Computed values

hydroxylated α-cristobalite SiO₂(101) with 4.9 single silanols per nm², reaction O-Hf(C5H5)(NMe2)2* + MeOH → O-Hf(C5H5)(NMe2)(OMe)* + HNMe2 (co-reactant's ligand exchange; following O-H* + HfCp(NMe2)3 → O-Hf(C5H5)(NMe2)2* + HNMe2; the grafted Hf is bonded to one O of the surface), slab model with a 1.63 nm² lateral cell; transition-state theory on rev-vdW-DF2//r2SCAN+rVV10 (remark: r2SCAN+rVV10 missed its lab check on barriers; a higher saddle may lie on the way; a lower path may exist); log10 k_ads→TS (k in s⁻¹) at 300 °C 9.0; log10 k_ads→TS (k in s⁻¹) at 400 °C 9.6